[HSE06] SmAgS2 (R-3m) (remark: 4f levels left out): calculated band gap = 2.74 eV
[r2SCAN+U] triclinic VNbOF5 (P1, triclinic): density = 4.01 g/cm³
[a fit to the RPA's screening (on r2SCAN's bands)] rhombohedral Ba3Se2Cl2 (R-3m, rhombohedral): inverse range of the screening = 1.19 Å⁻¹
[r²SCAN] hexagonal MnTaP (P-62m, hexagonal): largest atomic moment = 2.43 μB, magnetisation = 0.21 T, size of the spin polarisation at Fermi level = 6 %, lead of parallel spins over the best other order = -147 meV per magnetic atom
[r²SCAN] monoclinic OsSr2O5 (C2/c, monoclinic): volume = 16.1 Å³ per atom
[HSE06] LiAuI4 (P-1): net moment = 0.00 μB per atom
[r2SCANh] trigonal MgLiNaS2 (P3m1, trigonal): energy of formation = -1.55 eV per atom
[r²SCAN] orthorhombic V2CaO5 (Cmcm, orthorhombic): density = 3.21 g/cm³, cohesive energy = 6.05 eV/atom